DFT results

## Ti with Au in solid solution (850 K)
DFT (r2SCAN) results
GB segregation free energy: -0.344 eV
segregation energy at the most favorable site: -0.356 eV
solute relaxation volume: -1.833 Å^3